Formula, Space group, Method, Mean atomic volume [Å3/atom]
Ir7 Zr1, Fm-3m, GFN1-xTB (tight binding), 16.4